Simulation summary

## W2Nb2Si7Ge (#107)
DFT-r2SCAN results
ρ_calc: 8.033 g/cm³
mean nearest-neighbour distance: 2.631 Å
lattice parameter a: 4.596 Å
unit-cell edge length c: 16.11 Å
average distance from the Nb site to its 10 nearest neighbors: 2.690 Å

## MgO (#136)
DFT-r2SCAN results
ρ_calc: 2.711 g/cm³
mean nearest-neighbour distance: 1.951 Å
lattice parameter a: 5.498 Å
unit-cell edge length c: 3.267 Å
average distance from the Mg site to its 4 nearest neighbors: 1.973 Å
lab value: MgO (periclase, Fm-3m): density = 3.58 g/cm³ (298 K)

## CsCl-type RhIn (#221), (001) biaxial strain, ε = -2%
DFT-r2SCAN results
ρ_calc: 11.00 g/cm³
mean nearest-neighbour distance: 2.776 Å
shortest bond length from Rh to its first coordination sphere: 2.776 Å
longest Rh–X distance (X = first-shell neighbor): 2.776 Å
strain perpendicular to the (001) plane: 4.053 %

## AlGaN2 (R3m)
DFT-PBEsol results
ρ_calc: 4.737 g/cm³
mean nearest-neighbour distance: 1.910 Å
lattice parameter a: 3.139 Å
unit-cell edge length c: 30.75 Å
average distance from the Al site to its 4 nearest neighbors: 1.907 Å